Formula; Case; Theory; Remark; Specific resistance added to the clean boundary's [fΩ m²]; Specific resistance [fΩ m²]; Mean electron reflection probability [%]; Landauer conductance per area [×10¹⁵ S/m²]
O at the Σ3 (112)[11̄0] symmetric tilt grain boundary (coherent twin) in bcc Mo; interstitial solute, areal density 8.22 nm⁻²; PBEsol + Landauer transport; "the same calculation in r2SCAN missed its lab check on pure metals' clean boundaries; may not be converged"; 0.496; 1.14; 58.7; 0.5124